First-principles data

hybrid DFT (HSE06) predicts that a Si dangling bond (backed by three Si, a model of the Pb1 centre) near the interface of Si4O5N2 on (001) silicon (1.0 Å into the Si from interface 2, total charge +1, reaction: Si-H → bare Si + H in a nearby bond) (remark: one path at one site in one model; the products have a lower arrangement; this method missed its lab check) has an energy of the final state relative to the neutral passivated site alone and a hole at the valence edge of Si of 1.82 eV.